Simulation summary

Zn4SSe3 (P3m1), neutral Cu interstitial, 32-atom cell by PBEsol+U (remark: doubtful: the moment doesn't fit the electron count, so bands are partly filled on this k-mesh) -> net spin moment of the cell 0.663 μB, largest spin moment on one atom 0.109 μB
Al$_3$In$_3$P$_4$As$_2$ (#156), neutral vacant P site (site 3 of 4), supercell size: 36 atoms by DD-PBE0 (remark: doubtful) -> net spin moment of the cell 1 μB
wurtzite gallium mononitride (#186), substitutional Au impurity at the Ga site, doped with 25% gold by SCAN (remark: doubtful) -> net spin moment of the cell 0.140 μB, largest spin moment on one atom 0.055 μB
LaOH (#216), substitutional P impurity at the O site, 1 of 8 replaced by LDA (remark: doubtful: the moment doesn't fit the electron count, so bands are partly filled on this k-mesh) -> net spin moment of the cell 0.895 μB, largest spin moment on one atom 0.329 μB
IrRb$_2$CsO$_4$ (#119), neutral O self-interstitial, supercell size: 32 atoms by r2SCAN -> net spin moment of the cell 8 μB, largest spin moment on one atom 0.779 μB
half-Heusler TiPtGe (F-43m), Ir substituting for Ti, 1 in 8 by HSE06 -> net spin moment of the cell 1 μB, largest spin moment on one atom 0.491 μB
CuLi$_5$O$_4$ (#12), substitutional Cd impurity at the Cu site, 1 of 7 replaced by PBEsol -> net spin moment of the cell 1 μB, largest spin moment on one atom 0.171 μB
hexagonal yttrium sesquioxide (#164), substitutional Ru impurity at the Y site, 1 of 12 replaced by r2SCAN -> net spin moment of the cell 1.001 μB, largest spin moment on one atom 0.802 μB
NbNa$_3$S$_2$Se$_2$ (#42), neutral antisite Nb on the Na sublattice (14-fold site), supercell size: 32 atoms by PBEsol -> net spin moment of the cell 2 μB, largest spin moment on one atom 0.704 μB
monoclinic yttrium orthoniobate, substitutional Ni impurity at the Nb site, 1 of 4 replaced by r²SCAN+rVV10 -> net spin moment of the cell 1 μB, largest spin moment on one atom 0.323 μB
strontium dialuminate (#15), substitutional Ni impurity at the Al site (site 1 of 2), 1 of 8 replaced by PBEsol -> net spin moment of the cell 3 μB, largest spin moment on one atom 1.827 μB
Al$_7$P$_5$As$_2$ (#160), neutral vacant As site (site 1 of 2), supercell size: 56 atoms by PBEsol (remark: doubtful: the moment doesn't fit the electron count, so bands are partly filled on this k-mesh) -> net spin moment of the cell 0.778 μB, largest spin moment on one atom 0.066 μB
IrSr$_4$O$_6$ (#167), substitutional Pb impurity at the Ir site, 1 of 4 replaced by r²SCAN0 -> net spin moment of the cell 3 μB
V$_3$Ba$_2$O$_9$ (#4), substitutional Br impurity at the vanadium site (site 2 of 3), 1 of 6 replaced by r²SCAN-L -> net spin moment of the cell 2 μB, largest spin moment on one atom 0.965 μB
MnBi2Te4 (P-1), Pb substituting for Bi (6-fold site), 1 in 8 by mBEEF (remark: not the ground state) -> net spin moment of the cell 19 μB, largest spin moment on one atom 4.280 μB
vanadyl molybdate (#85), substitutional Fe impurity at the vanadium site, 1 of 4 replaced by N12 (remark: doubtful: the moment doesn't fit the electron count, so bands are partly filled on this k-mesh) -> net spin moment of the cell 6.821 μB, largest spin moment on one atom 3.673 μB
PrC3O6H3 (R3m), N substituting for O (3-fold site), 1 in 12 by EV93 -> net spin moment of the cell 3 μB, largest spin moment on one atom 1.636 μB
tetragonal silicon(IV) sulfide (#122), substitutional Sb impurity at the Si site, 1 of 8 replaced by LDA (remark: doubtful) -> net spin moment of the cell 0.021 μB, largest spin moment on one atom 0.003 μB
AlGaInP$_3$ (#6), substitutional Pb impurity at the Ga site (site 1 of 2), 1 of 4 replaced by r²SCAN+rVV10 (remark: doubtful) -> net spin moment of the cell 0.259 μB, largest spin moment on one atom 0.037 μB
Zr3GeO8 (I-42m), Au substituting for Zr (8-fold site), 1 in 6 by mBJ -> net spin moment of the cell 1 μB, largest spin moment on one atom 0.341 μB
La$_3$SbO$_3$ (#12), substitutional Ge impurity at the Sb site, doped with 25% germanium by LDA (remark: doubtful) -> net spin moment of the cell 0.001 μB, largest spin moment on one atom 0.000 μB
PtBr$_2$I$_2$ (#12), substitutional Cr impurity at the Pt site, 1 of 5 replaced by mTASK (remark: doubtful: the moment doesn't fit the electron count, so bands are partly filled on this k-mesh) -> net spin moment of the cell 2.154 μB, largest spin moment on one atom 3.517 μB
zinc-blende GaSb (F-43m), Rh substituting for Ga, 1 in 16 by r2SCAN (remark: doubtful) -> net spin moment of the cell 2 μB, largest spin moment on one atom 0.735 μB
iron(III) arsenate (#31), substitutional Pb impurity at the Fe site, 1 of 4 replaced by r2SCAN (remark: not the ground state) -> net spin moment of the cell 14.06 μB, largest spin moment on one atom 4.090 μB